formula, case, theory, remark, result
RhO2(ads) → RhO(ads) + O(ads) on the Rh(111) surface, -, r2SCAN+rVV10//rev-vdW-DF2, this method puts whole depositions too far uphill; the slab's lower magnetic state isn't used, reaction energy (each species adsorbed separately) 0.12 eV
bare Ru(0001), "reaction HfCp2Me2 → Hf(C5H5)2Me* + Me* (HfCp2Me2 = bis(cyclopentadienyl)dimethylhafnium), 1.01 nm² cell", r2SCAN+rVV10, not checked against measurements, reaction energy (from the separated reactants to the adsorbed products) -3.30 eV
the reaction chain-C6* → 2 CCC* on Si-terminated tetragonal MoSi2(112), chain-C6: a chain of bare carbon atoms, r2SCAN+rVV10//rev-vdW-DF2, not checked against measurements; the surface itself rearranges, reaction energy (each species adsorbed separately) 0.24 eV
CH3N(C)CH2CH2N(CH3)CH3* → CH3N(C)CH2CH2N(CH2)CH3* + H* on Al/Ni-terminated NiAl(110), -, optB88-vdW//rev-vdW-DF2, not checked against measurements, reaction energy (each species adsorbed separately) 0.65 eV
the reaction CH3CH2CHC* → CH3CHCHC* + H* on Ru/Si-terminated CsCl-type RuSi(110), -, rev-vdW-DF2, not checked against measurements, reaction energy (each species adsorbed separately) 0.29 eV
amorphous SiO2 with 4.1 OH/nm², "reaction O-H* + Ru(tmm)(CO)3 → O-Ru(CO)3(tmm·H)* (Ru(tmm)(CO)3 = tricarbonyl(trimethylenemethane)ruthenium) at a full inhibitor layer of butanoic acid (bound by nPrCOOH + OH* → C4H7O2* + H2O; 3.4 per nm²), 1.45 nm² cell", optB88-vdW//r2SCAN+rVV10, not checked against measurements; one patch of a glass that a learned potential made; the slab has a lower form, reaction energy (from the separated reactants to the adsorbed products) 0.45 eV
amorphous Si3N4 surface with 4.3 NH2 nm⁻² and 4.3 NH nm⁻², "reaction N-H* + MoO2Cl2 → N-MoO2Cl* + HCl at a full inhibitor layer of CF3C2H4SH (bound by CF3C2H4SH + NH2* → C3H4SF3* + NH3; 3.4 per nm²), 1.16 nm² cell", r2SCAN+rVV10, not checked against measurements; its edge-sharing tetrahedra may be unusually reactive; one patch of a glass that a learned potential made; the separated products may be too high; the slab has a lower form, reaction energy (from the separated reactants to the separated products) 0.90 eV
amorphous Al2O3 with 7.2 OH/nm², "reaction MoF6 → MoF5* + F* at a full inhibitor layer of bis(dimethylamino)dimethylsilane (bound by SiMe2(NMe2)2 + H* → SiC4H12N* + C2H7N; 1.8 per nm²), 1.11 nm² cell", optB88-vdW//r2SCAN+rVV10, not checked against measurements; in the adsorbed product the ligand only bridges to the surface; one patch of a glass that a learned potential made; other bonds change too; the slab has a lower form, reaction energy (from the separated reactants to the adsorbed products) -2.25 eV
SiN(C(CH3)(NCH3))(CH3)* → Me-amd* + Si* on Ir(111), "Me-amd: N,N'-dimethylacetamidinate", RPBE//rev-vdW-DF2, not checked against measurements, reaction energy (each species adsorbed separately) -0.04 eV
clean Ge(111)-(2×2) adatom reconstruction, "reaction BH3(g) → BH2* + H* (dissociative adsorption; BH2 goes to the Ge rest atom and H to the Ge adatom) at an adatom and the nearest rest atom (bare Ge and bare Ge), 1.66 nm² cell", HSE06-D3(BJ)//r2SCAN+rVV10, not checked against measurements; other bonds change too, reaction energy (from the separated reactants to the product) -0.74 eV
SiCHCH2(ads) → CH2CH(ads) + Si(ads) on the Cu(111) surface, -, RPBE//rev-vdW-DF2, not checked against measurements, reaction energy (each species adsorbed separately) 1.36 eV
amorphous HfO2 with 6.7 OH/nm², "reaction O-H* + Ru(tmm)(CO)3 → O-Ru(CO)3(tmm·H)* (Ru(tmm)(CO)3 = tricarbonyl(trimethylenemethane)ruthenium) at a full inhibitor layer of butylphosphonic acid (bound by BuPO3H2 + OH* → PC4H10O3* + H2O; 3.3 per nm²), 1.19 nm² cell", ωB97M-V//r2SCAN+rVV10, not checked against measurements; one patch of a glass that a learned potential made, reaction energy (from the separated reactants to the adsorbed products) 0.42 eV